DFT results

At the DFT (r2SCAN) level, CdZnGe2As4 in I-4, No. 82 (+1.6% uniaxial strain along [001], other dimensions held) shows a strain energy Es of 1.713 meV/atom and a stress along the uniaxial loading direction (positive for tension) of 1.489 GPa.
According to DFT (PBEsol), Ru3RhCo6 in P3m1 (+1.5% uniaxial strain along [1-100]) has a lattice constant a of 2.618 Å, a c-axis length of 20.05 Å, a ρ_calc of 10.71 g/cc, a ⟨dNN⟩ of 2.470 Å, a shortest Rh–neighbor distance in the first coordination shell of 2.565 Å and a maximum distance from Rh to its first-shell neighbors of 2.659 Å.
According to rev-vdW-DF2, Mg2Pt3Si in R-3m (remark: doubtful: it includes the strain energy of another functional's geometry) has a formation energy from the elements of -0.80 eV atom⁻¹.
According to hybrid DFT (HSE06), Al7PSb6 in I-4m2, No. 119 has a formation energy from the elements of -0.31 eV atom⁻¹.